Calculated properties

the chlorine-on-oxygen substitutional defect in InGaZnO₄ (amorphous) (O site with d(O–Zn) = 1.97 Å, d(O–Ga) = 2.01 Å and d(O–In) = 2.11, 2.54 Å in the defect-free cell, ε_F at CBM, μ = ½E(Cl₂) and ½E(O₂)) was studied in r2SCAN meta-GGA (remark: a learned potential made the glass; not checked against measurements; one site in one model), where its ΔE_f (charge +1) equals 1.30 eV.
Within RPBE//r2SCAN+rVV10, the reaction O-AlCl2* + OH → O-AlCl(OH)* + Cl (ligand's substitution by a radical; following O-H* + AlCl3 → O-AlCl2* + HCl; the grafted Al is bonded to one O and one OH of the surface) on α-cristobalite SiO2(101) with 4.9 single silanols per nm² (1.63 nm² cell) (remark: not checked against measurements) is found to have an E(separated products) − E(separated reactants) of -0.64 eV, a reaction energy ΔE from non-interacting reactants to adsorbed products, desorption not included of -0.77 eV and a desorption energy of the gas-phase product of 0.13 eV.